DFT results

CuGeAsS (space group Pca21), temperature: 300 by Boltzmann equation in r²SCAN → avg. lattice thermal conductivity (LTC) at 300 K with the r2SCAN meta-GGA 8.89 W m⁻¹ K⁻¹, minimum principal component of κ_ph(300 K) from the BTE at the r²SCAN level 8.36 W m⁻¹ K⁻¹, lattice thermal conductivity anisotropy ratio κ_max/κ_min at 300 K (BTE, r2SCAN) 1.10, mean relative phonon linewidth at 300 K (BTE, r2SCAN) 1.64 %, fraction of the phonon thermal conductivity carried by interband tunneling at 300 K (r2SCAN BTE) 1.79 %